[ωB97M-V/SMD//B3LYP-D4 with no outer waters] [LaF5(OH)]³⁻(aq), S = 0 state in an octahedral environment: La–F Wiberg bond index (min) = 0.41, La–F Wiberg bond index (highest value) = 0.42, Wiberg bond index (WBI) between La and the hydroxo ligand = 0.54